HSE03 gives an AuPtCa2(1 1 0) slab (P4/mmm) (thickness t = 12.4 Å) (remark: doubtful) a DOS within ~0.2 eV of E_F of 0.359 states/eV per atom. r²SCAN predicts that the (001) surface of Mg3MoN3 (Cmcm) (11.1 Å film) has a DOS within ~0.2 eV of E_F of 0.198 states/eV per atom. HSE gives a film, in (110) orientation, of ZrHfCSi (film thickness ~12 Å, plane indexed on the ordered lattice, Al replacing the outermost Si atoms) a DOS within ~0.2 eV of E_F of 0.379 states/eV per atom. SOGGA gives a VTi2WC4(11-20) slab (R3m) (thickness t = 4.5 Å) a DOS within ~0.2 eV of E_F of 0.610 states/eV per atom.